First-principles data

With DFT-HSE06, we obtain for a lead dopant on an arsenic site in monoclinic As$_2$Se$_3$ in P2$_1$/c (Wyckoff position 4e, coordinated by 3 Se at 2.43 Å on average) a distance from the Pb atom to its nearest neighbour, Se (charge +1) of 2.79 Å, a displacement of the Pb atom from the lattice site (charge +1) of 0.69 Å, a distance from the Pb atom to its nearest neighbour, Se (charge -1) of 2.75 Å and a displacement of the Pb atom from the lattice site (charge -1) of 0.40 Å.